Ni at the Σ5 (001) twist grain boundary in bcc Mo, substituting on the most open Mo site, one solute atom per 0.99 nm²
functional: r2SCAN meta-GGA
remark: this method missed its lab check
segregation energy from a substitutional site in bulk Mo (negative if bound): -0.60 eV